Simulation summary

We ran LC-ωPBE-D3(BJ)/SMD//B3LYP-D4 with no outer waters on the aqueous-phase complex formation step [CeF3(H2O)5]⁺ + F⁻ ⇄ [CeF4(H2O)4] + H2O (remark: the same calculation in ωB97M-V/SMD missed its lab check; the method's mean absolute error on like measurements is 8.8 log units) and found that its log10 of the stability constant at 25 °C is 17.6. When the aqueous equilibrium [Sr(H2O)9]²⁺ + NH3 ⇌ [Sr(NH3)(H2O)8]²⁺ + H2O is calculated with ωB97M-V/C-PCM//B3LYP-D4 with no outer waters (remark: the same calculation in ωB97M-V/SMD missed its lab check), the log10 of the stability constant at 25 °C is -1.8. When the aqueous equilibrium [Ba(H2O)9]²⁺ + H3SiO4⁻ ⇌ [Ba(H3SiO4)(H2O)7]⁺ + 2 H2O (ligand, in any protonation state: silicate) is calculated with r²SCAN-D4/SMD//B3LYP-D4 with 12 explicit outer waters (remark: the same calculation in ωB97M-V/SMD missed its lab check; the method's mean absolute error on like measurements is 1.9 log units), the log10 of the stability constant at 25 °C is -4.2. When [Ce(H2O)8]³⁺(aq) + C4H4O6²⁻(aq) ⇌ [Ce(C4H4O6)(H2O)6]⁺(aq) + 2 H2O (ligand, in any protonation state: L-tartrate) is calculated with LC-ωPBE-D3(BJ)/SMD//B3LYP-D4 with no outer waters (remark: the same calculation in ωB97M-V/SMD missed its lab check; the method's mean absolute error on like measurements is 8.8 log units), the log10 of the stability constant at 25 °C is 10.4. We ran ωB97M-V/SMD//B3LYP-D4 with no outer waters on [Al(H2O)6]³⁺(aq) + C4H2O4²⁻(aq) ⇌ [Al(C4H2O4)(H2O)4]⁺(aq) + 2 H2O (ligand, in any protonation state: maleate) (remark: this method missed its lab check; the method's mean absolute error on like measurements is 8.1 log units) and found that its log10 of the stability constant at 25 °C is 21.6 and its ΔG°_rxn(25 °C) is -123.1 kJ/mol. When the aqueous-phase conversion of [Y(H2O)8]³⁺ to [Y(HO2)(H2O)6]²⁺ by uptake of HO2⁻ and loss of 2 H2O (ligand, in any protonation state: peroxide) is calculated with ωB97M-V/SMD//B3LYP-D4 with 12 explicit outer waters plus a DLPNO-CCSD(T) correction found without them (remark: the same calculation in ωB97M-V/SMD missed its lab check; the method's mean absolute error on like measurements is 2.3 log units), the log10 of the stability constant at 25 °C is 7.0. We ran LC-ωPBE-D3(BJ)/SMD//B3LYP-D4 with no outer waters on the complexation equilibrium [Pb(H2O)6]²⁺ + CH2N5⁻ ⇌ [Pb(CH2N5)(H2O)4]⁺ + 2 H2O in water (ligand, in any protonation state: 5-aminotetrazolate) (remark: the same calculation in ωB97M-V/SMD missed its lab check; the method's mean absolute error on like measurements is 8.8 log units) and found that its log10 of the stability constant at 25 °C is 6.9. When the ligand substitution [Pd(H2O)4]²⁺ + C2H3O2⁻ ⇄ [Pd(C2H3O2)(H2O)3]⁺ + H2O in aqueous medium (ligand, in any protonation state: acetate) is calculated with PBE0-D3(BJ)/SMD//B3LYP-D4 with 12 explicit outer waters (remark: the same calculation in ωB97M-V/SMD missed its lab check; the method's mean absolute error on like measurements is 2.2 log units; a structure keeps a stray imaginary mode), the log10 of the stability constant at 25 °C is 7.1.